r2SCAN+rVV10 run on VSbF8 (space group P1, no. 1) finished: density = 3.91 g/cc, ΔE vs. competing phases = 23 meV/atom, E_coh = 4.28 eV atom⁻¹
r2SCAN run on Co2Al2Si (space group P-4c2, no. 116) finished: density = 5.37 g/cc, ΔE vs. competing phases = 184 meV/atom, E_coh = 4.55 eV atom⁻¹, DOS at the Fermi level = 0.27 per eV per atom
r2SCAN+rVV10 run on Co3Bi (space group P-1, no. 2) finished: density = 9.66 g/cc, ΔE vs. competing phases = 42 meV/atom, E_coh = 4.34 eV atom⁻¹, DOS at the Fermi level = 0.53 per eV per atom
r2SCAN+rVV10 run on CrZn3P4 (space group P21/c, no. 14) finished: density = 4.53 g/cc, ΔE vs. competing phases = 158 meV/atom, E_coh = 3.07 eV atom⁻¹, DOS at the Fermi level = 0.10 per eV per atom